Simulation summary

| Crystal | Space group | Functional | Heat of formation [eV per atom] |
|---|---|---|---|
| HgCd₃Se₂Te₂ | P3m1, No. 156 | LDA | -0.36 |